First-principles data

At the DFT-LDA level, R-Nb2O5 (space group C2/m) (under uniaxial strain of +2.4% in the [001] direction) shows an effective mass of electrons of 0.64 m_e. Experiment gives unstrained Nb2O5 (phase not stated) an electron mass of 3 m_e (density-of-states).
At the rSCAN level, orthorhombic ordered Ba0.75Sr0.25O (space group Amm2) shows an effective mass of electrons of 0.45 m_e.
According to SCAN, rhombohedral Rh4P4Se3S (space group R3) (remark: doubtful) has an effective mass of electrons of 1.22 m_e.
According to r²SCAN, hexagonal CaCdOS (space group P6_3mc) (under uniaxial strain of +1.5% in the [0001] direction) has an effective mass of electrons of 0.29 m_e.